First-principles data

As measured, ZrF4 (C2/c) has a cohesive energy of 5.85 eV per atom (heats of formation) and a density of 4.5 g/cm³. According to r²SCAN, ZrF<sub>4</sub> [P-1] has an E above hull of 45 meV atom⁻¹, an energy of cohesion of 5.84 eV atom⁻¹ and a theoretical density of 4.48 g/cm³.
At the r2SCAN+rVV10 level, C<sub>8</sub>H<sub>20</sub>N<sub>2</sub>O<sub>2</sub>Sn [Aea2] shows a V<sub>zz</sub>(N) of -8.64 ×10²¹ V/m², an EFG asymmetry parameter η at the N site of 0.03, an abs(C<sub>Q</sub>) for N of 4.27 MHz, a highest zero-field quadrupole resonance frequency of the N nuclei of 3.23 MHz, a V<sub>zz</sub>(Sn) of -27.9 ×10²¹ V/m² and an EFG asymmetry parameter η at the Sn site of 0.51.